Computed values

crystal  space group  system  functional  result
Ta12S23Br  P31m  -  OFR2  density of states within about 0.4 eV of the Fermi level 0.551 states/eV per atom
Hf3ScAs2  P-4m2  -  MS-B86bl  volume 18.8 Å³/atom
Ti3Mo5  C2/m  (010) surface, 11.2 Å film  PBEsol  surface energy 2.60 J/m2
VZnCd2Ga3  C2/m  -  PET-MAD-S 1.6 (machine-learned potential)  volume 17.8 Å³/atom